Pd (Fm-3m), bromine hopping between interstitial positions, at the highest saddle for diffusion in three dimensions, Br next to 6 Pd, host Pd displaced off the lattice sites; r²SCAN (remark: run without spin, though r2SCAN would give the crystal moments); Bader charge of Br -0.02 e; Bader volume of Br 14.2 Å³
chlorinated rutile TiO2(110), with 2.6 terminal Cl and 2.6 bridging Cl per nm², Br atom (bonded to Ti of the surface; accepting an H bond from O) of reacted HBr (split into Br (on Ti) and H (on O)), coverage 0.87 per nm²; r2SCAN on r2SCAN+rVV10 geometries (remark: other products may be lower); Bader charge of Br (ground state) -0.51 e; Bader charge of Br (with the core hole, counting its charge) 0.10 e; adsorbate's gain of Bader electrons with the core hole (which overstates the charge transfer) 0.39